r2SCAN gives Li1 Na2 Nb1 O4 (space group P2/c, no. 13) a mass density of 3.96 g/cm³, a decomposition energy (negative if stable) of 8 meV/atom and an energy of cohesion of 5.18 eV atom⁻¹.